Computed values

| crystal | symmetry | functional | volume [Å³ per atom] |
|---|---|---|---|
| NaLiClBr | R3m, No. 160 | optB88-vdW | 21.5 |